Simulation summary

Compound	Space group	System	Theory	Remark	Result
KBiS2	R-3m	-	r2SCAN	-	shear modulus 26 GPa; Young's modulus 64 GPa
Y5In2O2	Imma	-	r2SCAN+rVV10	-	net magnetic moment 0.00 μB/atom
Dy2SbSe	Pmmn	-	r2SCAN	-	shear modulus 44 GPa; Young's modulus 111 GPa
Sc23MoSe24S24	P1	-	r2SCAN	-	bulk modulus 55 GPa
GaGeSe	R-3m	scheme: MBD-FI, parts: layers	HSE06+TS (on r2SCAN+D4's structures)	-	exfoliation energy in HSE06+TS 20.2 meV/Å²
Fr3Sb2Cl9	Pnma	-	r2SCAN+rVV10	-	binding energy of a hydrogen-like donor 105.78 meV; orbital radius of a hydrogen-like donor 6.4 Å; static permittivity that screens a point charge 12.0
Hf3Zr6O	Cmc21	(061) surface	r2SCAN	on the Hf3Zr6O side of (061), with the saddle 0.46 eV below the gas	barrier to splitting gaseous H2 in r2SCAN 0 eV
Sc2ZrN3	Immm	Cl interstitial defect (Cl_i)	r2SCAN	-	change of the cell's net moment with one Cl atom added 0.00 μB
RbBa2Bi5	Cmc2_1	H interstitial defect (H_i)	the study of a defect (r2SCAN+rVV10, against HSE06's band edges)	-	defect's formation energy in mid-gap, under the growth that favours it 1.33 eV
Cu2SnSeS2	Imm2	-	PBEsol	-	bulk modulus 74 GPa
Bi2In3S7	C2/m	-	r2SCAN+rVV10	-	formation energy -0.58 eV/atom
Mo3P	C2/m	(110) facet	r2SCAN	-	work function 4.27 eV